DFT results

orthorhombic Fe2Pt3 (Fdd2), (010) facet, terminated by Pt over Fe | r2SCAN | specific surface energy 1.93 J/m^2
tetragonal MgGa2SnAs4 (I-42m), O_{As}, Δμ at the growth limit of lowest defect ΔHf | r2SCAN+rVV10 with HSE06 band edges | energy of formation for net charge +1 with the electron chemical potential at the VBM 2.52 eV | energy of formation for net charge 0 with the electron chemical potential at the VBM 3.34 eV | energy of formation for net charge -1 with the electron chemical potential at the VBM 3.78 eV | energy of formation for net charge -2 with the electron chemical potential at the VBM 5.73 eV